{"formula": "AgAl₄", "sg": "R-3m, no. 166", "xc": "AM05", "average DOS within approximately ±0.2 eV of the Fermi level [states/eV per atom]": 0.316}
{"formula": "AgRhPdZn", "sg": "F-43m, no. 216", "xc": "GGA-PBEsol", "formation energy from the elements [eV/atom]": -0.08}